- Ba3MnO4 (P-1): r2SCAN+U ρ 5.84 g/cm³, energy above the convex hull of competing phases 54 meV atom⁻¹
- NiCoS4 (P21/c, #14), double counting: fixed, kelvin: 600: PBEsol+DMFT at 600 K with a fixed double counting, paramagnetic paramagnetic DMFT band gap 0.0 eV, DMFT mass enhancement 1/Z 2.2, Sommerfeld parameter γ per f.u. in dynamical mean-field theory (DMFT) 25.9 mJ/(mol K²), largest long-time local moment (z component, paramagnetic DMFT) 0.7 Bohr magnetons, max. local √⟨m_z²⟩ (DMFT) 1.50 Bohr magnetons
- Ge(SeO3)2 (P21/c, #14): r²SCAN atomic volume 14.2 Å^3/atom
- Ge2Si7Cl (R-3m): HSE06 calculated bandgap 1.08 eV
- MnAsO4 (C2/c), transition: Curie: r2SCAN fit to orders, Monte Carlo T_C from J_ij fitted to energies of spin configurations 23 K
- BaNiNpN3 (Cmcm, #63): r²SCAN E_f -0.98 eV/atom
- K2NaMnF6 (P4/mnc, #128): r2SCAN+U shear modulus 25.5 GPa, elastic modulus (E) 65 GPa
- cesium aluminate (CsAlO2) (Fd-3m, #227): r2SCAN+rVV10 ρ 4.80 g/cm³, energy above the convex hull of competing phases -167 meV atom⁻¹, cohesive energy 5.40 eV/atom
- Nb2Co2GaSb (I-42d, #122): r²SCAN E_f -0.39 eV/atom
- SrCuInS3 (Cmcm, #63): HSE06 calculated bandgap 1.64 eV
- scandium metaphosphate (ScP3O9) (Cc, #9): r2SCAN+rVV10 E_f -2.72 eV/atom
- Li2SrAs (P4/nmm): r2SCAN+rVV10 calculated bandgap 0.00 eV
- CaCoSi (P4/nmm, #129): r2SCAN+rVV10 calculated bandgap 0.00 eV
- Li2CdZnP2 (P3m1): r2SCAN+rVV10 net magnetic moment μ 0.00 μB per atom
- Rh3Al (Pm-3m): r²SCAN ρ 10.19 g/cm³, energy above the convex hull of competing phases 108 meV atom⁻¹, cohesive energy 5.45 eV/atom, D(E_F) 0.87 per eV per atom; vs expt.: Rh3Al (phase not stated): density 10.089 g/cm³ (X-ray)
- Rb2MnBr6 (P-3m1, #164): r2SCAN+U net magnetic moment μ 0.00 μB per atom